Simulation summary

| formula | symmetry | case | theory | result |
|---|---|---|---|---|
| ZrTiN2 | R-3m, #166 | dilute limit of P doping | r²SCAN | solution enthalpy ΔH_sol of phosphorus 0.66 eV; dissolution energy of phosphorus at saturation 2.79 eV; lattice volume change per dissolved phosphorus atom 12.2 Å3 |
| Nb2Mo | I4/mmm | (001) surface | r²SCAN | specific surface energy 2.67 J m⁻² |